Simulation summary

* interstitial C at the metastable form of the coincidence interface of Al3Sc(111) with N-terminated wurtzite AlN(000-1), 1 solute per 1.16 nm², 4:13 surface unit cell match, twist angle 13.9°, AlN strain 3.2% and 3.2%: RPBE (remark: the same calculation in r2SCAN missed its lab check; an idealized interface, with no sites tried inside the AlN; the clean interface may be only metastable; the conductor would break within itself first; the fracture surfaces are metastable; includes a transfer of charge that parted faces wouldn't have) Rice-Wang change in cleavage work per impurity atom (negative when embrittling), impurity left on the AlN side of the cleaved interface -0.96 eV
* gas-phase reaction AlCl2(NHEt) → AlCl2(NH2) + C2H4: CCSD(T)//PBE0-D3(BJ) (remark: not checked against measurements) ΔH^‡(298 K), single step 320.5 kJ mol⁻¹
* amorphous indium-gallium oxide (3:1 In:Ga), Ga atom (bonded to 4 O at 1.82 to 1.92 Å), quenched structure 1, no defects: LAK on r2SCAN geometries (remark: such values missed their lab check; a learned potential made the glass) ⁷¹Ga quadrupolar coupling constant C_Q 17.7 MHz
* ReBe₂ (space group P6₃/mmc), single-crystalline, (10-10) top surface, in-plane current with I ⟂ [-12-10], specularity parameter p = 0 at all surfaces: r2SCAN + a Boltzmann size-effect model (remark: not checked against measurements; its bulk resistivity comes from a calculation that missed its lab check) electrical resistivity at T = 295 K for a square cross-section interconnect line with 5 nm width 22.9 μΩ cm, electrical resistivity at T = 295 K for a square cross-section interconnect line with 10 nm width 17.2 μΩ cm, electrical resistivity at T = 295 K for a square cross-section interconnect line with 20 nm width 14.2 μΩ cm